DFT results

Ag2 Hg1 S1 Se3 Sn1 (Cm, #8) by PBEsol => calculated band gap 0.00 eV